First-principles data

At the r2SCAN meta-GGA level, Ba3SbBO3 in P6_3/mmc shows a heat of formation of -2.54 eV per atom.
According to HSE06 hybrid DFT, Mg2TeSe in P-4m2 has a calculated E_gap of 2.84 eV.
At the DFT-LDA level, Sc4BS3 in R-3m shows a bulk modulus of 115 GPa.
According to r²SCAN+rVV10, Cd2MnTe3 in P3m1 has a total magnetic moment per atom of 0.00 μB/atom.
At the r2SCAN meta-GGA level, a (210)-oriented Fe5Co4 surface in I4/mmm shows a γ_surf of 2.84 J/m2.
At the GW (G0W0@HSE06) level, Pb2Sb2Te5 in P-3m1 (start: HSE06) shows a calculated E_gap of 0.56 eV.
According to r2SCAN meta-GGA, double perovskite Ca2ScSbO6 has a bulk modulus of 163 GPa.
At the a thermal average over PBEsol's bands (fitted to HSE06's, with spin-orbit coupling) level, Sb4Se3S3 in P21/m shows a hole conductivity effective mass (HSE06 bands) of 1.263 m_0.
At the HSE06, on the structure from r²SCAN+U, of the electrons alone, at long wavelengths level, BaHo2NiO5 in Immm shows a birefringence δ of 0.034 and a refractive index of 2.030.
According to Boltzmann equation in r²SCAN, LuYO2(O2) in Cm has an off-diagonal fraction κ_OD/κ_L at 300 K (BTE, r2SCAN) of 1.01 %, a κ_L,max/κ_L,min at 300 K (r2SCAN, BTE) of 1.43, a r2SCAN BTE phonon thermal conductivity κ_ph in the direction of poorest heat conduction at 300 K of 12.52 W/(m K), a mean relative phonon linewidth at 300 K (BTE, r2SCAN) of 1.21 % and an avg. lattice thermal conductivity (LTC) at 300 K with the r2SCAN meta-GGA of 15.7 W/(m K).
According to r²SCAN+rVV10, ZnAlAsS in R3m has a r2SCAN-BTE κ_l ∥ a at 300 K of 19.95 W/(m K), a b-axis κ_l at T = 300 K obtained by solving the BTE with the r²SCAN functional of 19.95 W/(m K), a r2SCAN BTE lattice thermal conductivity along c at 300 K of 19.00 W/(m K), a thermal-conductivity-weighted median phonon mean free path at 300 K from r2SCAN BTE calculations of 200.7 nm, an isotope-pure κ_ph at T = 300 K, averaged over directions (BTE, r2SCAN) of 20.27 W/(m K) and a fractional four-phonon contribution to the inverse lifetime of heat-carrying phonons at 300 K from Boltzmann transport theory at the r2SCAN level of 12.1 %.
At the r2SCAN meta-GGA level, Sc6Fe2In in Immm shows a V/N of 21.0 A^3/atom.